Simulation summary

C segregant at the coincidence interface between Mo(110) and β-Si3N4(0001), most stable site, one solute atom per 1.05 nm², matched at 15:2 surface cells, rotated by 19.5°, Si3N4 strained by 3.6% and 1.5% | r2SCAN (remark: an idealized interface, with no sites tried inside the Si3N4; a lower structure may exist) | V_Voronoi of the C solute 9.7 Å3